r2SCAN gives CsCl-type IrGa (Pm-3m) (r2SCAN structure) a ρ₀ × λ, isotropic constant electron mean free path of 18.5 ×10⁻¹⁶ Ω m². HSE06 predicts that PdBe5 (F-43m) (crystal structure from r2SCAN) has a ρ₀ × λ, isotropic constant electron mean free path of 25.9 ×10⁻¹⁶ Ω m². HSE06 gives orthorhombic tungsten monoboride (r2SCAN cell and atomic positions, with b > a > c) a ρ₀λ product along a (constant mean free path approximation) of 9.59 ×10⁻¹⁶ Ω m², a resistivity–mean free path product for transport along b, constant-λ approximation of 7.94 ×10⁻¹⁶ Ω m², a resistivity–mean free path product for transport along c, constant-λ approximation of 5.63 ×10⁻¹⁶ Ω m² and a ρ·λ (constant-MFP model, with ρ taken as 3/Tr σ) of 7.35 ×10⁻¹⁶ Ω m². r²SCAN+SOC gives hexagonal close-packed zinc metal (remark: not checked against measurements) a ρ₀λ product along a (constant mean free path approximation) of 10.4 ×10⁻¹⁶ Ω m², a resistivity–mean free path product for transport along c, constant-λ approximation of 7.97 ×10⁻¹⁶ Ω m² and a ρλ averaged over directions at constant λ of 9.44 ×10⁻¹⁶ Ω m². PBEsol gives TiNiSi-type LaPtSn (DFT-r2SCAN optimised structure, b0 < a0 < c0) a ρ₀λ product along a (constant mean free path approximation) of 24.2 ×10⁻¹⁶ Ω m², a resistivity–mean free path product for transport along b, constant-λ approximation of 13.4 ×10⁻¹⁶ Ω m², a resistivity–mean free path product for transport along c, constant-λ approximation of 27.8 ×10⁻¹⁶ Ω m² and a ρ·λ (constant-MFP model, with ρ taken as 3/Tr σ) of 19.7 ×10⁻¹⁶ Ω m². TASK gives hcp calcium metal (remark: not checked against measurements) a ρ₀λ product along a (constant mean free path approximation) of 13.7 ×10⁻¹⁶ Ω m², a resistivity–mean free path product for transport along c, constant-λ approximation of 14.0 ×10⁻¹⁶ Ω m² and a ρλ averaged over directions at constant λ of 13.8 ×10⁻¹⁶ Ω m². LAK gives α-MgPd3 (I4/mmm) (crystal structure from r2SCAN) a ρ₀λ product along a (constant mean free path approximation) of 11.5 ×10⁻¹⁶ Ω m², a resistivity–mean free path product for transport along c, constant-λ approximation of 19.8 ×10⁻¹⁶ Ω m² and a ρ·λ (constant-MFP model, with ρ taken as 3/Tr σ) of 13.4 ×10⁻¹⁶ Ω m². r2SCAN predicts that Mg2Cu3Si (P63/mmc) (remark: not checked against measurements) has a ρ₀λ product along a (constant mean free path approximation) of 20.6 ×10⁻¹⁶ Ω m², a resistivity–mean free path product for transport along c, constant-λ approximation of 9.29 ×10⁻¹⁶ Ω m² and a ρλ averaged over directions at constant λ of 14.7 ×10⁻¹⁶ Ω m².